Calculated properties

- NaIBr$_2$ (space group #166): HSE06 computed band gap 2.02 eV
- Rb$_2$Na$_3$Nb$_5$O$_{15}$ (space group #161): HSE06 computed minimum direct energy gap 3.86 eV
- CaIn$_2$N$_2$ (space group #194), carriers: both: HSE06 smallest HSE06-calculated vertical energy difference between the electron band and the next band near the CB edge 1.34 eV, HSE06 minimum same-k energy spacing from the lowest conduction band to the next near the conduction band minimum (up to 5 eV) 1.34 eV, HSE06 hole effective mass along the lightest direction 0.17 m₀, HSE06-calculated hole mass m$_h$ along the highest-mass direction 3.15 m₀, hole density-of-states effective mass (HSE06) 2.06 m₀, assured HSE06 hole DOS effective mass 2.06 m₀
- chromium(III) selenide (space group #193): r²SCAN+rVV10 ρ$_{calc}$ 5.95 g cm⁻³, cohesive energy of the solid 3.89 eV/atom, electronic DOS g(E$_F$) 0.125 per eV per atom; vs experimental value: Cr2Se3 (M (monoclinic, I2/m), C2/m): density 5.8 g/cm³; Cr2Se3 (phase not stated): cohesive energy 3.47 eV per atom (heats of formation)
- K$_2$(ClF$_4$)(HF$_2$) (space group #127): HSE06 static dielectric constant ε$_0$ 7.9
- CoPdBeAl (space group #99): r2SCAN maximum on-site magnetic moment 0.84 μ_B, J$_s$ 0.00 T, absolute DOS spin polarization at E$_F$ 0.0 %, E(lowest non-FM order) − E(FM) -35.8 meV per magnetic atom
- Zr$_2$TiAlH (space group #123): r2SCAN total magnetic moment per atom 0.00 Bohr magnetons per atom
- YScRu$_2$Rh$_2$ (space group #44): r2SCAN E$_f$ -0.54 eV/atom
- In3AsSe3 (space group P3m1): HSE06+D3 E$_f$ -0.51 eV/atom
- K$_3$Ca$_2$Cu$_2$ (space group #187): r2SCAN total magnetic moment per atom 0.00 Bohr magnetons per atom
- Pd$_5$GaI$_2$ (space group #139): r²SCAN+rVV10 total magnetic moment per atom 0.00 Bohr magnetons per atom
- zinc selenide: PBEsol, Reuss's bound at 300 K PBEsol-calculated K$_{Reuss}$ at 300 K 63.2 GPa; vs experimental value: bulk modulus 62 GPa (zincblende, ultrasonic)
- Zr2CdC (space group P63/mmc): r2SCAN ρ(300 K) 28.1 μΩ cm
- GeMoO$_4$ (space group #88): r2SCAN mean atomic volume 12.6 Å^3/atom
- La$_3$WN$_5$ (space group #140): r²SCAN+rVV10 computed minimum direct energy gap 1.04 eV
- Li$_2$Sr$_2$H$_5$Cl (space group #99): r2SCAN E$_f$ -0.86 eV/atom
- TlFeSe$_2$ (space group #119): r2SCAN total magnetic moment per atom 0.00 Bohr magnetons per atom
- CuGaTe2 (space group Pna21): r²SCAN+rVV10 E$_f$ -0.31 eV/atom; vs experimental value: CuGaTe2 (I-42d): formation enthalpy -168.2 kJ/mol, or -0.4358 eV/atom
- NaTl$_4$ (space group #139): r2SCAN total magnetic moment per atom 0.00 Bohr magnetons per atom
- RbGaBr4 (space group Pnma): r²SCAN+rVV10 ρ$_{calc}$ 3.77 g cm⁻³, decomposition energy (negative if stable) 11 meV per atom, cohesive energy of the solid 2.99 eV/atom
- tetragonal CsPbHgF3 (space group P4mm): r2SCAN ρ$_{calc}$ 6.58 g cm⁻³, decomposition energy (negative if stable) 42 meV per atom, cohesive energy of the solid 3.30 eV/atom
- Pb2HgBr6 (space group P-1): rev-vdW-DF2 computed minimum direct energy gap 2.18 eV
- KLaTe$_2$ (space group #166): HSE06 computed minimum direct energy gap 2.81 eV
- Zn$_3$SeS$_2$ (space group #44): HSE06 mean atomic volume 21.0 Å^3/atom
- PbAs (space group #225): PBEsol E$_f$ 0.07 eV/atom
- Zr$_3$PSBr$_3$ (space group #156): r²SCAN+rVV10 (remark: the magnetic order is undecided) total magnetic moment per atom 0.13 Bohr magnetons per atom
- K$_3$NaNi$_2$Se$_4$ (space group #25): r²SCAN+rVV10 ρ$_{calc}$ 3.96 g cm⁻³, decomposition energy (negative if stable) 39 meV per atom, cohesive energy of the solid 3.38 eV/atom
- CsRh$_2$As$_2$ (space group #139): r2SCAN minimum over directions of the r2SCAN phonon-limited resistivity ρ at 300 K 16.22 μΩ cm, r2SCAN electrical resistivity anisotropy ratio (max/min) 8.68, phonon-limited electrical resistivity at 77 K from the Ziman formula 3.72 μΩ cm, temperature coefficient of the phonon-limited resistivity at 300 K in r2SCAN 0.36 % per K, τ$_{Drude}$ (300 K, r2SCAN) 19.8 fs, plasma energy ħω_p (r2SCAN) 3.27 eV
- Ti2Mo3Si3 (space group P1): r²SCAN+rVV10 largest principal plasma frequency 1.86 eV
- TlAuCl4 (space group C2/c): an optimally tuned hybrid (PBE-based) tuned short-range Hartree–Fock exchange fraction 37.1 %, Wannier function spread (tuning orbital) 1.34 Å²
- Sn2SiS4 (space group C2/c): r²SCAN+rVV10, averaged at 300 K average hole effective mass 1.56 m₀
- La$_2$YbTh (space group #123): PBEsol logarithmic average phonon frequency ω$_{log}$ 7.3 meV, clean-limit London penetration depth 63 nm, coherence length ξ of the defect-free superconductor 76 nm, relative spread of the superconducting gap Δ$_k$ across the Fermi surface 36 %, twice the first moment of the Eliashberg function α²F(ω) 54 meV², thermodynamic critical magnetic field at 0 K 50 mT